Task: estimate the HSE06 on r²SCAN geometries result for Ge (Fd-3m) (tensile loading in the [100] direction, uniaxial stress state) (remark: on a coarse k-mesh that may miss the band edges).
Answer: E<sub>g</sub> at σ<sub>max</sub>(r2SCAN) 0.00 eV

Q: What does HSE06 on r²SCAN geometries give for GaAs (F-43m) ((100) biaxial tension, equal in-plane strains, zero out-of-plane normal stress) (remark: on a coarse k-mesh that may miss the band edges)?
A: The E<sub>g</sub> at σ<sub>max</sub>(r2SCAN) is 0.00 eV.

Q: What does r²SCAN give for an ordered alloy with Pb on 1 of 16 Si sites in Si (Fd-3m) (neutral Si15Pb cell of symmetry F-43m, in shear on (111) along [11-2], other stresses relaxed) (remark: on a k-mesh that may miss the band edges)?
A: The calculated band gap at 38.5% shear strain (highest occupied to lowest unoccupied level, zero if the dopant adds carriers) is 0.00 eV.

Q: What does HSE06 give for the Σ83 (119)[1-10] symmetric tilt grain boundary in rock-salt MgO (remark: from thin grains and few k-points, so it can be tenths of an eV off; the two grains' band edges are offset, which narrows the gap)?
A: The calculated band gap is 3.82 eV, the E<sub>HO</sub> − E<sub>VBM</sub>(bulk) is 0.45 eV and the lowest unoccupied level measured from the bulk CBM is -1.32 eV.

Task: estimate the r²SCAN result for SiC (F-43m) (under (111)[11-2] shear, all other stress components relaxed) (remark: on a k-mesh that may miss the band edges).
Answer: calculated E<sub>g</sub> at 17.5% strain in shear 0.19 eV, calculated E<sub>g</sub> at 21% strain in shear 0.00 eV, calculated E<sub>g</sub> at 24.5% strain in shear 0.00 eV, calculated E<sub>g</sub> at 28% strain in shear 0.00 eV, calculated E<sub>g</sub> at 31.5% strain in shear 0.00 eV and calculated E<sub>g</sub> at 35% strain in shear 0.00 eV

Task: estimate the r²SCAN result for an ordered alloy with Si on 1 of 8 N sites in AlN (P63mc) (wurtzite structure, neutral Al8N7Si cell of symmetry P3m1, in tension along [0001], other stresses relaxed) (remark: run without spin, though a magnetic state lies lower at the highest stress; on a k-mesh that may miss the band edges).
Answer: calculated E<sub>g</sub> at a tensile strain of 10% (highest filled to lowest empty state, 0 if the impurity supplies carriers) 0.00 eV, calculated E<sub>g</sub> at a tensile strain of 10.4% (highest filled to lowest empty state, 0 if the impurity supplies carriers) 0.00 eV, calculated E<sub>g</sub> at a tensile strain of 10.7% (highest filled to lowest empty state, 0 if the impurity supplies carriers) 0.00 eV and calculated E<sub>g</sub> at a tensile strain of 11% (highest filled to lowest empty state, 0 if the impurity supplies carriers) 0.00 eV

Q: What does HSE06 on r²SCAN geometries give for TiBaO<sub>3</sub> (P4mm) (tetragonal perovskite structure, in tension along [110], other stresses relaxed) (remark: in r2SCAN the structure is unstable, or nearly so, even before it's strained; on a coarse k-mesh that may miss the band edges)?
A: The E<sub>g</sub> at σ<sub>max</sub>(r2SCAN) is 0.31 eV.

Task: estimate the HSE06 on r²SCAN geometries result for HfO2 (P21/c) (baddeleyite structure, axes a < b < c, β = 100°, in biaxial tension in (100), equal strains in the plane, free along its normal) (remark: on a coarse k-mesh that may miss the band edges).
Answer: E<sub>g</sub> at σ<sub>max</sub>(r2SCAN) 5.70 eV

Task: estimate the PBEsol result for the (01-12) twin boundary in corundum Al2O3 (remark: from thin grains and few k-points, so it can be tenths of an eV off).
Answer: calculated band gap 5.75 eV

Task: estimate the r²SCAN result for a freestanding 0.42-nm-diameter nanowire oriented along the [111] direction of AlMo<sub>3</sub> (Pm-3n) (8-atom Al<sub>2</sub>Mo<sub>6</sub> repeat unit) (remark: partly reconstructed from the ideal cut; magnetic here, unlike the bulk, perhaps spuriously; functionals differ widely on its moments; its moments gain little, and may vanish with more k-points).
Answer: calculated band gap 0.04 eV
Measurements on undoped AlMo3 (A15, Pm-3n) find a band gap of 0 eV (a metal, no gap).

Task: estimate the r²SCAN result for decohesion at a (111) layer of interstitial hydrogen atoms in C (Fd-3m) (H coverage of the plane 18.24 atoms nm⁻² or 1 per primitive 1×1 cell, no net cell charge, cleavage through a 1.54 Å interlayer gap) (remark: the electronic state may change as the cut opens; the guests by themselves already part the crystal; on a k-mesh that may miss the band edges).
Answer: calculated E<sub>g</sub> in the large-separation limit of rigid cleavage 1.54 eV

Q: What does HSE06 on r²SCAN geometries give for CdTe (F-43m) (under (111)[1-10] shear, all other stress components relaxed) (remark: on a coarse k-mesh that may miss the band edges)?
A: The E<sub>g</sub> at σ<sub>max</sub>(r2SCAN) is 0.92 eV.